Simulation summary

formula & case & theory & magnetization integrated over the atomic spheres of the SiBr at 9.1 fs [μB] & magnetization integrated over the atomic spheres of the SiBr at 18.58 fs [μB] & magnetization integrated over the atomic spheres of the SiBr at 28.37 fs [μB] & magnetization integrated over the atomic spheres of the SiBr at 38.53 fs [μB] & magnetization integrated over the atomic spheres of the SiBr at 50.91 fs [μB] & magnetization integrated over the atomic spheres of the SiBr at 62.08 fs [μB] \\
\hline
H/Si(111) (initially one H atop each surface Si) with 2.6 × 10¹⁴ cm⁻² of the H replaced by Br & recoil ejection of SiBr from the surface, one run with SiBr recoiling as a unit at an initial 18.73 eV along the outward normal, bound to the surface by 3 Si–Si bonds, its Si starting 2.25 Å below the uppermost atom, 1.15 nm² supercell at 0 K & r2SCAN molecular dynamics & 0.00 & 0.00 & 0.00 & 0.22 & 0.14 & 0.15 \\